DFT results

* SiCl₂OCH(CH₂N(CH₃)₂)(CH₃)_ad → dmap_ad + SiCl₂_ad at the (111) surface of NiSi₂ (Si-terminated), dmap: 1-dimethylamino-2-propoxide: RPBE//rev-vdW-DF2 (remark: not checked against measurements) energy change of the surface reaction, each species adsorbed on its own 0.04 eV
* amorphous HfO₂ surface with an OH density of 6.7 nm⁻², reaction O-H* + HfCp(NMe2)3 → O-Hf(C5H5)(NMe2)2* + HNMe2 (HfCp(NMe2)3 = (cyclopentadienyl)tris(dimethylamido)hafnium) at a full inhibitor layer of 3-hexyne (bound by hexyne + H* → C6H11*; 2.5 per nm²), less one molecule per cell,, lateral cell area: 1.19 nm²: rev-vdW-DF2//r²SCAN+rVV10 (remark: not checked against measurements; includes a rearrangement of the surface; one patch of a glass that a learned potential made) reaction energy including product desorption, relative to the separated reactants -1.24 eV
* the reaction SiClOH* → SiOH* + Cl* on Si-terminated tetragonal MoSi2(112): rev-vdW-DF2 (remark: not checked against measurements; the surface itself rearranges) energy change of the surface reaction, each species adsorbed on its own -0.20 eV
* Ru(0001) (clean surface), reaction HCOOH → CHO2* + H* (by C-H scission), lateral cell area: 1.01 nm²: RPBE//r²SCAN+rVV10 (remark: not checked against measurements) ΔE_rxn (separated reactants → adsorbed products, surface annealed) -0.60 eV
* amorphous Ta₂O₅ surface with an OH density of 4.7 nm⁻², reaction O-H* + Ru(EtCp)2 → O-Ru(EtCp)* + EtCpH (Ru(EtCp)2 = bis(ethylcyclopentadienyl)ruthenium), lateral cell area: 1.27 nm²: rev-vdW-DF2//r²SCAN+rVV10 (remark: not checked against measurements; one patch of a glass that a learned potential made; the slab has a lower form) ΔE_rxn (separated reactants → adsorbed products) 0.07 eV, reaction energy including product desorption, relative to the separated reactants 0.96 eV, gaseous product desorption energy 0.89 eV
* reaction Mo(N(CH3)2)3N* → Mo(N(CH3)2)2N* + N(CH3)2* on Mo/N-terminated β-Mo2N(001): optB88-vdW//rev-vdW-DF2 (remark: this method puts whole depositions too far uphill) energy change of the surface reaction, each species adsorbed on its own -0.17 eV
* H₂* + O* → OH* + H* on RuAl (100), Al-terminated surface: r²SCAN+rVV10//rev-vdW-DF2 (remark: not checked against measurements) energy change of the surface reaction, each species adsorbed on its own -0.45 eV
* Si₀.₅Ge₀.₅(100)(2×1) with one Cl per dimer atom, etch step (*Ge)(*Si)SiCl2 → the surface without it + SiCl2(g) (SiCl2 leaving; once the site has reacted with 1 Cl2), lateral cell area of 1.22 nm²: rev-vdW-DF2//r²SCAN+rVV10 (remark: r2SCAN+rVV10 missed its lab check on desorption; includes the strain of a crowded layer; one random arrangement of the alloy) reaction energy to the separated products 1.46 eV, energy change on desorption of the gaseous product 0.27 eV
* MoCl₂(a) → MoCl(a) + Cl(a) on the Mo(110) facet: optB88-vdW//rev-vdW-DF2 (remark: this method puts whole depositions too far uphill) energy change of the surface reaction, each species adsorbed on its own 0.06 eV
* otherwise H-covered Si(001)-2×1, reaction CH2CH(CH3)2* → H* + CH2C(CH3)2(g) (β-hydride elimination; the group's β H atom goes to the Si atom that bore the alkyl) at the two atoms of one dimer (Si-CH2CH(CH3)2 and Si-H), 2.36 nm² cell: HSE06-D3(BJ)//r²SCAN+rVV10 with a ωB97M-V cluster correction (remark: not checked against measurements) reaction energy to the separated products 1.51 eV, reaction energy (to the adsorbed products, before desorption) 1.28 eV, energy required to desorb the gaseous product 0.23 eV
* CH₃CH(a) → CH₂CH(a) + H(a) on the Ir(111) facet: RPBE//rev-vdW-DF2 (remark: not checked against measurements) energy change of the surface reaction, each species adsorbed on its own -0.17 eV
* CH₂(a) → CH(a) + H(a) on the Ni(111) facet: r²SCAN+rVV10//rev-vdW-DF2 (remark: not checked against measurements) energy change of the surface reaction, each species adsorbed on its own -0.29 eV
* F atom transfer from adsorbed SiH₂F to the Si-terminated CoSi₂(111) surface, leaving SiH₂*: optB88-vdW//rev-vdW-DF2 (remark: not checked against measurements) energy change of the surface reaction, each species adsorbed on its own 0.15 eV
* reaction Cu(CH₃NC(CH₃)NCH₂)* → Cu* + CH₃NC(CH₃)NCH₂* on Al-terminated θ-CuAl₂(001): rev-vdW-DF2 (remark: this method puts whole depositions too far uphill; the surface itself rearranges) energy change of the surface reaction, each species adsorbed on its own -0.30 eV
* Pt(111) (clean surface), reaction SiMe3(NMe2) → SiMe3* + NMe2* (SiMe3(NMe2) = (dimethylamino)trimethylsilane), lateral cell area: 1.07 nm²: optB88-vdW//r²SCAN+rVV10 (remark: not checked against measurements; its electronic state is in doubt) ΔE_rxn (separated reactants → adsorbed products, surface annealed) -1.50 eV
* hydrogenated amorphous silicon carbonitride (SiCN:H) with 39% H (modelled as Si36N22C28H54), reaction Si-C + HBr → Si-Br + H-C of one molecule with one Si-C bond, lowest found in a search over such bonds: rev-vdW-DF2 on r²SCAN+rVV10 geometries (remark: the same calculation in r2SCAN+rVV10 missed its lab check on reaction energies; the glass is a bond-switching model) E(product) − E(empty glass) − E(free molecule) -1.43 eV
* clean Si(001)-2×1, strained by +1.5% in its plane, reaction S (adatom) + Si (top layer) → S (top layer) + Si (adatom) (an adatom's exchange into the top layer), 2.44 nm² cell: RPBE//r²SCAN+rVV10 (remark: not checked against measurements; a bare dimer is flat rather than buckled in some state; on this stretched face a flat dimer may be lower) reaction energy, E(products) − E(reactants) 1.05 eV, ΔE to the best-site product found 0.99 eV
* SiH₃OCH₃* dissociation to CH₃O* + SiH₃* on TaSi₂(10-12)-Si: r²SCAN+rVV10//rev-vdW-DF2 (remark: not checked against measurements) energy change of the surface reaction, each species adsorbed on its own -0.48 eV
* hydroxylated m-ZrO₂(-111) surface (4.5 bridging OH/nm²), reaction MoCl5 → MoCl4* + Cl* at a full inhibitor layer of aniline (bound by aniline + OH* → C6H6N* + H2O; 2.3 per nm²), lateral cell area: 1.33 nm²: optB88-vdW//r²SCAN+rVV10 (remark: not checked against measurements; other bonds change too) ΔE_rxn (separated reactants → adsorbed products) -1.81 eV
* clean W(110) slab, etch step CCl4(g) → CCl (on 3 W) + 3 Cl (each on 3 W) (CCl4 breaking its C-Cl bond), lateral cell area of 1.13 nm²: rev-vdW-DF2//r²SCAN+rVV10 (remark: not checked against measurements) ΔE_rxn (separated reactants → product) -8.46 eV
* the reaction Ru(C6H6)* → Ru* + C6H6* on Ru/Si-terminated CsCl-type RuSi(110): RPBE//rev-vdW-DF2 (remark: this method puts whole depositions too far uphill) energy change of the surface reaction, each species adsorbed on its own 2.06 eV
* elementary step Ta(CH₃OH)(NH₂)(ad) → Ta(NH₂)(ad) + CH₃OH(ad) on ε-TaN(10-11) terminated by N atoms: r²SCAN+rVV10//rev-vdW-DF2 (remark: this method puts whole depositions too far uphill) energy change of the surface reaction, each species adsorbed on its own -0.16 eV
* amorphous SiO₂ with 1.4 × 10¹⁴ free OH groups/cm², etch step (*O)3Si(OH) + HF(g) + H2O(g) → (*O)3SiF + H2O(g) + H2O(g) (HF replacing OH, with H2O as the proton's relay), at the silicon atom originally bound to oxygen at 1.62, 1.64, 1.64 and 1.66 Å, with the 1.62 Å bond being cleaved, 1.45 nm² slab model: RPBE//r²SCAN+rVV10 (remark: not checked against measurements; one patch of a glass that a learned potential made; one site of one small amorphous model; other bonds change too; the surface is metastable, as it has a lower form) energy of reaction for infinitely separated reactants and products -0.46 eV, reaction energy ΔEr (free reactants to adsorbed products, desorption excluded) -0.21 eV, desorption energy E_des of both gas-phase products -0.25 eV
* reaction IrF6* + Si* → IrF5* + SiF* on Si-terminated IrSi(011) (axes b < a < c): r²SCAN+rVV10//rev-vdW-DF2 (remark: this method puts whole depositions too far uphill) energy change of the surface reaction, each species adsorbed on its own -2.68 eV
* the reaction HCOOH* + I* → HCOO* + HI* on Cu(111): rev-vdW-DF2 (remark: not checked against measurements) energy change of the surface reaction, each species adsorbed on its own 1.23 eV
* organosilicate glass (SiCOH) with CH3/Si = 1 (Si₂₂C₂₂O₃₃H₆₆ model), reaction Si-O + HF → Si-F + H-O of one molecule with one Si-O bond, at one 1.63 Å bond selected for a low product energy, attacked Si coordinated by 3 O and 1 C, leaving O by 2 Si, Si–O–Si angle 135°: r²SCAN on r²SCAN+rVV10 geometries (remark: the same calculation in r2SCAN+rVV10 missed its lab check on reaction energies; the glass is a bond-switching model) E(product) − E(empty glass) − E(free molecule) -0.72 eV
* the reaction PtCl2(CO)2* + SiH3* → PtCl(CO)2* + SiH3Cl* on Si-terminated PtSi(011) (axes b < a < c): optB88-vdW//rev-vdW-DF2 (remark: this method puts whole depositions too far uphill; a pose with a barely broken bond is lower; a bond is so stretched that an adsorbate may be little more than its pieces) energy change of the surface reaction, each species adsorbed on its own 0.05 eV
* c-[CCHCHCHCH]* → CHCHCHCHC* on Co(0001): r²SCAN+rVV10//rev-vdW-DF2 (remark: not checked against measurements) energy change of the surface reaction, each species adsorbed on its own -0.41 eV
* the reaction Al(CH3)Cl* → Al(CH3)* + Cl* on Rh(211): r²SCAN+rVV10//rev-vdW-DF2 (remark: this method puts whole depositions too far uphill; the slab's lower magnetic state isn't used) energy change of the surface reaction, each species adsorbed on its own -0.49 eV
* CH₃N* → CH₂N* + H* on Al/Co-terminated CoAl(110): optB88-vdW//rev-vdW-DF2 (remark: not checked against measurements) energy change of the surface reaction, each species adsorbed on its own -0.36 eV
* TiN(111) with a full monolayer of O at the next-layer N lattice sites and 1/3 ML H bonded to O, reaction O-H* + Ru(chd)(CO)3 → O-Ru(CO)3(chd·H)* (Ru(chd)(CO)3 = tricarbonyl(1,3-cyclohexadiene)ruthenium), lateral cell area: 0.93 nm²: r²SCAN+rVV10 (remark: not checked against measurements) ΔE_rxn (separated reactants → adsorbed products) -0.61 eV
* the reaction AlH3Cl* + TiCl3* → TiHCl3* + AlH2Cl* on Al-terminated Al3Ti(110): optB88-vdW//rev-vdW-DF2 (remark: this method puts whole depositions too far uphill) energy change of the surface reaction, each species adsorbed on its own -0.52 eV